Calculations on the reaction C4H11O3Si* + H* → C4H10 + H2O3Si* at a full inhibitor layer of butyltrihydroxysilane (bound by Si(nBu)(OH)3 + NH2* → SiC4H11O3* + NH3; 3.4 per nm²) on amorphous Si3N4 with 4.3 NH2 and 4.3 NH per nm² (1.16 nm² cell) with transition-state theory on optB88-vdW//r2SCAN+rVV10 (remark: r2SCAN+rVV10 missed its lab check on layers' densities and losses; its edge-sharing tetrahedra may be unusually reactive; one patch of a glass that a learned potential made; the slab has a lower form) yield a k_B T² d ln k_fwd/dT at 250 °C of 3.03 eV, a log10(k_f/s⁻¹) at 250 °C of -16.9, a log10(k_rev/s⁻¹) at 250 °C of -19.7 and a log10 k_des (k_des in s⁻¹) for the gaseous product at 250 °C of 12.5.
Calculations on the reaction C6H6N* + H* → aniline at a full inhibitor layer of aniline (bound by aniline + OH* → C6H6N* + H2O; 4.5 per nm²) on OH-terminated amorphous Al2O3 (7.2 OH nm⁻²) (1.11 nm² surface unit cell) with transition-state theory on HSE06-D3(BJ)//r2SCAN+rVV10 (remark: r2SCAN+rVV10 missed its lab check on layers' densities and losses; one patch of a glass that a learned potential made; the slab has a lower form) yield a k_B T² d ln k_fwd/dT at 250 °C of 0.15 eV, a log10(k_f/s⁻¹) at 250 °C of 11.3, a log10(k_rev/s⁻¹) at 250 °C of 6.5, an activation energy from the local Arrhenius slope for gaseous product desorption at 250 °C of 1.54 eV and a log10 k_des (k_des in s⁻¹) for the gaseous product at 250 °C of 3.9.
Calculations on the reaction C4H10N* → C4H9N + H* at a full inhibitor layer of butylamine (bound by BuNH2 → C4H10N* + ½ H2; 6.1 per nm²) on bare W(110) (1.48 nm² cell) with transition-state theory on optB88-vdW//r2SCAN+rVV10 (remark: r2SCAN+rVV10 missed its lab check on layers' densities and losses) yield a k_B T² d ln k_fwd/dT at 250 °C of 0.96 eV, a log10(k_f/s⁻¹) at 250 °C of 3.9, a log10(k_rev/s⁻¹) at 250 °C of 8.1, an activation energy from the local Arrhenius slope for gaseous product desorption at 250 °C of 1.16 eV and a log10 k_des (k_des in s⁻¹) for the gaseous product at 250 °C of 8.8.
Calculations on the reaction C4H9S* → C4H8 + SH* at a full inhibitor layer of butanethiol (bound by BuSH + NH2* → C4H9S* + NH3; 3.4 per nm²) on silicon (100)-(2×1) surface in which every dimer carries one NH2 group and one hydrogen atom (NH2 always on the same side of the row) (1.18 nm² surface unit cell) with transition-state theory on rev-vdW-DF2//r2SCAN+rVV10 (remark: r2SCAN+rVV10 missed its lab check on layers' densities and losses) yield a k_B T² d ln k_fwd/dT at 250 °C of 2.23 eV, a log10(k_f/s⁻¹) at 250 °C of -6.7, a log10(k_rev/s⁻¹) at 250 °C of -3.5, an activation energy from the local Arrhenius slope for gaseous product desorption at 250 °C of 0.34 eV and a log10 k_des (k_des in s⁻¹) for the gaseous product at 250 °C of 12.3.
With transition-state theory on rev-vdW-DF2//r2SCAN+rVV10, we obtain for the reaction C2H5O* → C2H4O + H* at a full inhibitor layer of ethanol (bound by EtOH → C2H5O* + ½ H2; 4.2 per nm²) on Pt(111) (clean surface) (1.67 nm² surface unit cell) (remark: r2SCAN+rVV10 missed its lab check on layers' densities and losses; other bonds change too) a k_B T² d ln k_fwd/dT at 250 °C of 0.76 eV, a log10(k_f/s⁻¹) at 250 °C of 6.3, a log10(k_rev/s⁻¹) at 250 °C of 10.9, an activation energy from the local Arrhenius slope for gaseous product desorption at 250 °C of 0.58 eV and a log10 k_des (k_des in s⁻¹) for the gaseous product at 250 °C of 10.8.
Calculations on the reaction C4H4N* + H* → pyrrole at a full inhibitor layer of pyrrole (bound by pyrrole + OH* → C4H4N* + H2O; 3.3 per nm²) on amorphous HfO2 with 6.7 OH per nm² (1.19 nm² cell) with transition-state theory on optB88-vdW//r2SCAN+rVV10 (remark: r2SCAN+rVV10 missed its lab check on layers' densities and losses; one patch of a glass that a learned potential made) yield a k_B T² d ln k_fwd/dT at 250 °C of 0.42 eV, a log10(k_f/s⁻¹) at 250 °C of 8.8, a log10(k_rev/s⁻¹) at 250 °C of 10.9, an activation energy from the local Arrhenius slope for gaseous product desorption at 250 °C of 0.70 eV and a log10 k_des (k_des in s⁻¹) for the gaseous product at 250 °C of 10.0.
Calculations on the reaction C4H9S* → C4H8 + SH* at a full inhibitor layer of butanethiol (bound by BuSH → C4H9S* + H*; 0.7 per nm²) on SiO2 (amorphous, dried, strained exposed Si, 1.4 free OH/nm²) (1.45 nm² surface unit cell) with transition-state theory on HSE06-D3(BJ)//r2SCAN+rVV10 (remark: r2SCAN+rVV10 missed its lab check on layers' densities and losses; one patch of a glass that a learned potential made; the slab has a lower form) yield a k_B T² d ln k_fwd/dT at 250 °C of 2.42 eV, a log10(k_f/s⁻¹) at 250 °C of -8.9, a log10(k_rev/s⁻¹) at 250 °C of -3.0 and a log10 k_des (k_des in s⁻¹) for the gaseous product at 250 °C of 12.4.
Calculations on the reaction C6H6N* + H* → aniline at a full inhibitor layer of aniline (bound by aniline + OH* → C6H6N* + H2O; 3.6 per nm²) on wurtzite CoO(0001) with 5.7 bridging OH per nm² (a model of native cobalt oxide) (1.40 nm² surface unit cell) with transition-state theory on rev-vdW-DF2//r2SCAN+rVV10 (remark: r2SCAN+rVV10 missed its lab check on layers' densities and losses; a lower path may exist; this method nearly closes the oxide's gap) yield a k_B T² d ln k_fwd/dT at 250 °C of 0.65 eV, a log10(k_f/s⁻¹) at 250 °C of 6.4 and a log10(k_rev/s⁻¹) at 250 °C of 10.3.
With transition-state theory on optB88-vdW//r2SCAN+rVV10, we obtain for the reaction C3H7Si* → C3H7* + Si* at a full inhibitor layer of trichloro(propyl)silane (bound by Si(nPr)Cl3 → SiC3H7* + 3 Cl*; 2.0 per nm²) on bare Mo(110) (1.54 nm² cell) (remark: r2SCAN+rVV10 missed its lab check on layers' densities and losses; other bonds change too) a k_B T² d ln k_fwd/dT at 250 °C of 1.80 eV, a log10(k_f/s⁻¹) at 250 °C of -4.0 and a log₁₀ of the forward reaction rate per surface site (s⁻¹) at 250 °C, back reaction ignored of -4.0.
Calculations on the reaction C5H7O2* + H* → Hacac at a full inhibitor layer of acetylacetone (enol) (bound by Hacac + OH* → C5H7O2* + H2O; 2.0 per nm²) on amorphous TiO2 with 4.1 OH per nm² (1.46 nm² cell) with transition-state theory on HSE06-D3(BJ)//r2SCAN+rVV10 (remark: r2SCAN+rVV10 missed its lab check on layers' densities and losses; a higher saddle may lie on the way; one patch of a glass that a learned potential made) yield a k_B T² d ln k_fwd/dT at 250 °C of 0.28 eV, a log10(k_f/s⁻¹) at 250 °C of 10.3 and a log10(k_rev/s⁻¹) at 250 °C of 12.5.
With transition-state theory on r2SCAN+rVV10, we obtain for the reaction 2 CH3S* → (CH3S)2 at a full inhibitor layer of methanethiol (bound by MeSH → CH3S* + ½ H2; 6.1 per nm²) on Cu(111) (clean surface) (1.48 nm² surface unit cell) (remark: this method missed its lab check on layers' densities and losses; with estimated vibrations) a k_B T² d ln k_fwd/dT at 250 °C of 1.82 eV, a log10 of the forward pre-exponential factor (in s⁻¹) at 250 °C of 12.8, a log10(k_f/s⁻¹) at 250 °C of -4.7, a log10(k_rev/s⁻¹) at 250 °C of 12.8, an activation energy from the local Arrhenius slope for gaseous product desorption at 250 °C of 0.97 eV and a log10 of the pre-exponential factor for product desorption in s⁻¹ at 250 °C of 17.8.
With transition-state theory on rev-vdW-DF2//r2SCAN+rVV10, we obtain for the reaction C3H9OSi* + H* → C3H10OSi at a full inhibitor layer of (dimethylamino)trimethylsilane (bound by SiMe3(NMe2) + H* → SiC3H9* + C2H7N; 2.5 per nm²) on amorphous Si2N2O with surface coverages of 1.7 nm⁻² for NH2, 3.4 nm⁻² for OH and 3.4 nm⁻² for NH (1.18 nm² surface unit cell) (remark: r2SCAN+rVV10 missed its lab check on layers' densities and losses; an upper limit; from a constrained structure, not a true saddle; its edge-sharing tetrahedra may be unusually reactive; one patch of a glass that a learned potential made; the slab has a lower form; with estimated vibrations) a k_B T² d ln k_fwd/dT at 250 °C of 3.40 eV and a log10(k_f/s⁻¹) at 250 °C of -19.3.
With transition-state theory on r2SCAN+rVV10, we obtain for the reaction C2H3O2* → C2H3O* + O* at a full inhibitor layer of acetic acid (bound by AcOH → C2H3O2* + ½ H2; 6.8 per nm²) on bare Co(0001) (1.47 nm² cell) (remark: this method missed its lab check on layers' densities and losses; other bonds change too) a k_B T² d ln k_fwd/dT at 250 °C of 1.22 eV, a log10 of the forward pre-exponential factor (in s⁻¹) at 250 °C of 13.2, a log10(k_f/s⁻¹) at 250 °C of 1.5 and a log₁₀ of the forward reaction rate per surface site (s⁻¹) at 250 °C, back reaction ignored of 1.5.
Calculations on the reaction C6H11O* + H* → C6H12O at a full inhibitor layer of 3-hexyne (bound by hexyne + H* → C6H11*; 3.0 per nm²) on hydroxylated (-111) surface of monoclinic ZrO2, with 4.5 bridging OH groups per nm² (1.33 nm² surface unit cell) with transition-state theory on rev-vdW-DF2//r2SCAN+rVV10 (remark: r2SCAN+rVV10 missed its lab check on layers' densities and losses) yield a k_B T² d ln k_fwd/dT at 250 °C of 1.02 eV, a log10(k_f/s⁻¹) at 250 °C of 3.6, a log10(k_rev/s⁻¹) at 250 °C of 12.5, an activation energy from the local Arrhenius slope for gaseous product desorption at 250 °C of 0.92 eV and a log10 k_des (k_des in s⁻¹) for the gaseous product at 250 °C of 9.6.
With transition-state theory on r2SCAN+rVV10, we obtain for the reaction C4H7O* → C3H7* + CO* at a full inhibitor layer of butanal (bound by butanal → C4H7O* + H*; 3.8 per nm²) on clean (001) surface of C54-type TiSi2 (1.57 nm² surface unit cell) (remark: this method missed its lab check on layers' densities and losses; the slab has a lower form) a k_B T² d ln k_fwd/dT at 250 °C of 1.53 eV, a log10 of the forward pre-exponential factor (in s⁻¹) at 250 °C of 13.5, a log10(k_f/s⁻¹) at 250 °C of -1.2 and a log₁₀ of the forward reaction rate per surface site (s⁻¹) at 250 °C, back reaction ignored of -1.2.